First-principles data

MoNbN2 (P-3m1) (P-3m1 site ordering, fraction of unlike pairs = 62%) was studied in GGA-PBE, where its density of electronic states g(E) within roughly 0.4 eV on either side of the Fermi level equals 0.433 states/eV per atom and its relative energy vs. the P-3m1 ordering with 25% heteroatomic pairs equals -12.87 meV per atom.
VSiC2 (P3m1) (same cell size and shape as NbSiC2) was studied in r²SCAN, where its density of electronic states g(E) within roughly 0.4 eV on either side of the Fermi level equals 0.381 states/eV per atom.
Ti5W2HfC8 (C2/m) (shear strain of +3.38% between the [010] and [001] directions) was studied in GGA-PBE, where its density of electronic states g(E) within roughly 0.4 eV on either side of the Fermi level equals 0.279 states/eV per atom, its energy difference ΔE with respect to the unstrained lattice equals 7.694 meV per atom and its shear stress component equals 6.905 GPa.
Nb2TaN3 (C2/m) was studied in GGA-PBE, where its density of electronic states g(E) within roughly 0.4 eV on either side of the Fermi level equals 0.378 states/eV per atom.
V3Ta3B8 (Cm) was studied in GGA-PBEsol, where its density of electronic states g(E) within roughly 0.4 eV on either side of the Fermi level equals 0.344 states/eV per atom.
Within r²SCAN, TaHf2SiO8 (P-4m2) (at 1.5 GPa) is found to have a density of electronic states g(E) within roughly 0.4 eV on either side of the Fermi level of 0.212 states/eV per atom.
Te (Pbam) (at 4 GPa) was studied in GGA-PBEsol (remark: doubtful: differences from other cells or methods may come from unequal k-meshes, smearings or other settings), where its density of electronic states g(E) within roughly 0.4 eV on either side of the Fermi level equals 0.545 states/eV per atom and its H − H(Pm-3m) equals 3.75 meV per atom.
Within GGA-PBEsol, WTiNb2O8 (Cm) (at 3 GPa) is found to have a density of electronic states g(E) within roughly 0.4 eV on either side of the Fermi level of 0.300 states/eV per atom.